1. wurtzite AlN with B on 25% of the cation sites, stress-free, one quasi-random Al36B12N48 cell: r2SCAN meta-GGA (remark: the same calculation in r2SCAN+rVV10 missed its lab check) k_t² 2.4 %
2. wurtzite-structure Ga₀.₇₅Sc₀.₂₅N with 2.08% of its cation sites occupied by Lu, stress-free, one quasi-random Ga35Sc12LuN48 cell: HSE06 hybrid DFT (remark: not checked against measurements) k_t² 7.3 %
3. wurtzite GaN co-doped with Be (16.7% of cation sites) and Zr (16.7% of cation sites), stress-free, one quasi-random Ga32Be8Zr8N48 cell: DFT-LDA (remark: not checked against measurements) k_t² 10.3 %
4. wurtzite-structure ZnO with 33.3% of its cation sites occupied by Sr, stress-free, one quasi-random Zn32Sr16O48 cell: r2SCAN+rVV10 (remark: not checked against measurements; linear only in small fields; linear only in small strains) k_t² 6.9 %
5. wurtzite GaN co-doped with Mg (25% of cation sites) and Hf (25% of cation sites), stress-free, one quasi-random Ga24Mg12Hf12N48 cell: r2SCAN meta-GGA (remark: not checked against measurements) k_t² 20.0 %
6. wurtzite-type Al₀.₇₅Sc₀.₂₅N containing Zr at 6.25% of cation sites and charge-balancing cation vacancies at 2.08% of cation sites, (0001) film at -2% biaxial strain, one quasi-random Al32Sc12Zr3N48 cell: DFT (PBEsol) (remark: the same calculation in r2SCAN+rVV10 missed its lab check) k_t² 16.6 %
7. wurtzite-type AlN containing Ge at 12.5% of cation sites and charge-balancing cation vacancies at 4.17% of cation sites, stress-free, one quasi-random Al40Ge6N48 cell: DFT (PBEsol) (remark: the same calculation in r2SCAN+rVV10 missed its lab check) k_t² 7.3 %
8. wurtzite AlN co-doped with Zn (25% of cation sites) and Ge (25% of cation sites), stress-free, one quasi-random Al24Zn12Ge12N48 cell: r2SCAN meta-GGA (remark: the same calculation in r2SCAN+rVV10 missed its lab check) k_t² 2.3 %
9. wz-GaN, (0001) film at -3% biaxial strain: r2SCAN meta-GGA (remark: not checked against measurements) k_t² 0.4 %
10. wurtzite AlN co-doped with Mg (16.7% of cation sites) and Ta (8.33% of cation sites), (0001) film at +3% biaxial strain, one quasi-random Al36Mg8Ta4N48 cell: DFT (PBEsol) (remark: the same calculation in r2SCAN+rVV10 missed its lab check) k_t² 30.8 %
11. wurtzite AlN with Hf on 6.25% of the cation sites and compensating vacancies on 2.08% of the cation sites, (0001) film at +3% biaxial strain, one quasi-random Al44Hf3N48 cell: DFT (PBEsol) (remark: the same calculation in r2SCAN+rVV10 missed its lab check) k_t² 26.1 %
12. wurtzite-structure AlN with 4.17% of its cation sites occupied by Fe, stress-free, one quasi-random Al46Fe2N48 cell: DFT-LDA (remark: the same calculation in r2SCAN+rVV10 missed its lab check) k_t² 7.4 %
13. wurtzite AlN with Y on 33.3% of the cation sites, (0001) film at +3% biaxial strain, one quasi-random Al32Y16N48 cell: DFT-LDA (remark: the same calculation in r2SCAN+rVV10 missed its lab check) k_t² 22.8 %
14. wurtzite-type Al₀.₆₇Sc₀.₃₃N containing Ge at 18.8% of cation sites and charge-balancing cation vacancies at 6.25% of cation sites, stress-free, one quasi-random Al20Sc16Ge9N48 cell: HSE06 hybrid DFT (remark: the same calculation in r2SCAN+rVV10 missed its lab check) k_t² 20.5 %
15. wurtzite-structure Al₀.₈₃Sc₀.₁₇N with 12.5% of its cation sites occupied by Lu, stress-free, one quasi-random Al34Sc8Lu6N48 cell: HSE06 hybrid DFT (remark: the same calculation in r2SCAN+rVV10 missed its lab check) k_t² 17.8 %
16. wurtzite GaN with Mg on 4.17% of the cation sites and O on 4.17% of the anion sites, stress-free, one quasi-random Ga46Mg2N46O2 cell: r2SCAN+rVV10 (remark: not checked against measurements) k_t² 1.9 %
17. wurtzite-structure AlN with 16.7% of its cation sites occupied by Nd, stress-free, one quasi-random Al40Nd8N48 cell: r2SCAN+rVV10 (remark: this method missed its lab check) k_t² 5.0 %
18. wurtzite GaN co-doped with Ca (16.7% of cation sites) and Hf (16.7% of cation sites), stress-free, one quasi-random Ga32Ca8Hf8N48 cell: HSE06 hybrid DFT (remark: not checked against measurements) k_t² 5.8 %
19. wurtzite-structure Al₀.₆₇Sc₀.₃₃N with 2.08% of its cation sites occupied by Lu, stress-free, one quasi-random Al31Sc16LuN48 cell: DFT-LDA (remark: the same calculation in r2SCAN+rVV10 missed its lab check) k_t² 27.4 %
20. wurtzite-structure GaN with 8.33% of its cation sites occupied by La, (0001) film at -2% biaxial strain, one quasi-random Ga44La4N48 cell: r2SCAN+rVV10 (remark: not checked against measurements) k_t² 1.1 %
21. wurtzite Al0.75Sc0.25N with Hf on 6.25% of the cation sites and compensating vacancies on 2.08% of the cation sites, (0001) film at -2% biaxial strain, one quasi-random Al32Sc12Hf3N48 cell: DFT (PBEsol) (remark: the same calculation in r2SCAN+rVV10 missed its lab check) k_t² 16.7 %
22. wurtzite AlN with Y on 16.7% of the cation sites, (0001) film at 0% biaxial strain, one quasi-random Al40Y8N48 cell: DFT-LDA (remark: the same calculation in r2SCAN+rVV10 missed its lab check) k_t² 11.9 %
23. wurtzite-structure ZnO with 33.3% of its cation sites occupied by Be, stress-free, one quasi-random Zn32Be16O48 cell: r2SCAN meta-GGA (remark: not checked against measurements) k_t² 2.9 %
24. wurtzite-structure GaN with 25% of its cation sites occupied by Sc, (0001) film at -2% biaxial strain, one quasi-random Ga36Sc12N48 cell: r2SCAN+rVV10 (remark: not checked against measurements) k_t² 2.8 %